Calculated properties

[GGA-PBEsol] α-cristobalite SiO2(101) with 4.9 single silanols per nm², band of the Si-O stretch of OH bonded to Hf and Si (mixed with the torsion of OH bonded to Si; 2 modes per cell) at the reacting site before the step Hf-O-H* + AlMe3 → Hf-O-AlMe2* + CH4 (earlier: HfCl4 binds at O-H and loses Cl as HCl, then H2O replaces the grafted group's Cl with OH, releasing HCl (three times)), 1.6 nm² cell (remark: not checked against measurements; rough, from few k-points): infrared intensity (per cell, summed over both in-plane directions) = 330 km/mol